MACE-MPA-0 (machine-learned potential) gives CdZn2STe2 [I-4m2] (under uniaxial strain of -1.5% in the [001] direction) an E_strained − E_unstrained of 0.614 meV per atom and a σ_uniaxial (tensile > 0) of -0.448 GPa.